First-principles data

Mg3Zn2O5 (I4/mmm) by LDA -> mean atomic volume 9.4 Å³/atom